{"compound": "N on O's site in amorphous InGaZnO4 of low density (5.24 g/cm³)", "system": "at an O site originally bonded to Ga at 1.82 Å, Ga at 1.89 Å, Zn at 2.03 Å", "method": "HISS", "remark": "a learned potential made the glass; not checked against measurements, and a related check on crystals missed; one site in one model", "(−1/+1) level's depth below the conduction band minimum [eV]": 1.52, "(−1/+1) level relative to the valence band maximum [eV]": 1.70}